Computed values

Within r2SCAN+U, monoclinic Mg12 O18 Ti1 V5 in C2/m, monoclinic is found to have a shear modulus μ of 124 GPa and a Young's modulus of 299 GPa. Within r2SCAN, a (321) slab of cubic Ag3 Ge2 P6 Si3 in I4̄3m, cubic (remark: may be polar) is found to have a surface energy of 1.07 J/m². Within r2SCAN, Zr2Ag2Al in P4/mbm is found to have a shear modulus μ of 31 GPa and a Young's modulus of 84 GPa. Mg10Ni5Sc4O21 in C2/c was studied in r2SCAN+U, where its mean atomic volume equals 10.0 Å^3/atom. Within r2SCAN+rVV10, the (100) surface of Pt4Br7F9 in Pm (remark: from the mean of two unlike faces) is found to have an EA (semi-local DFT) of 6.66 eV and an ionization potential (semilocal DFT) of 7.38 eV. orthorhombic As4 Cd1 Mg1 in F222, orthorhombic was studied in r2SCAN, where its formation enthalpy equals -0.28 eV per atom. Within PBEsol, hexagonal Al1 N4 Ta1 Ti2 in P6₃/mmc, hexagonal is found to have a net magnetization of 0.00 μB per atom. tetragonal As1 Cd1 Cs1 in P4/nmm, tetragonal was studied in HSE06, where its theoretical Eg equals 0.80 eV. Within GLLB-SC, orthorhombic strontium zinc oxide (SrZnO₂) in Pnma, orthorhombic is found to have a theoretical offset of the lowest direct bandgap above the fundamental bandgap with the GLLB-SC functional of 0.00 eV. hexagonal Mg2 Pt1 Si1 in P6₃/mmc, hexagonal was studied in r2SCAN, where its D_calc equals 6.70 g/cm^3, its formation energy ΔEcp relative to the most competing phases equals -12 meV per atom, its energy of cohesion equals 4.11 eV per atom and its N(EF) equals 0.20 per eV per atom. Within r2SCAN+rVV10, orthorhombic Ca1 O4 Rb2 Sn1 in Pnnm, orthorhombic is found to have a D_calc of 5.22 g/cm^3, a formation energy ΔEcp relative to the most competing phases of 23 meV per atom and an energy of cohesion of 4.48 eV per atom. rhombohedral N2 Ti1 V1 in R3̄m, rhombohedral (NM calculation) was studied in r2SCAN, where its formation enthalpy equals -1.56 eV per atom. Within HSE06, monoclinic Os1 Ru1 Si4 in Cm, monoclinic is found to have a theoretical Eg of 0.18 eV. Within r2SCAN, a dilute O solute in CaSmHf3N5 in R3m is found to have a N-site substitutional solution enthalpy of O of -7.10 eV, a heat of solution of oxygen on the nitrogen sublattice at the solubility limit of -0.67 eV and an O_N defect relaxation volume ΔV_rel of -2.6 Å3. zincblende iron monocarbide was studied in r2SCAN+rVV10, where its net magnetization equals 0.00 μB per atom. Within r2SCAN, orthorhombic Ba25 F54 Pb1 in Imm2, orthorhombic is found to have a mean atomic volume of 19.9 Å^3/atom.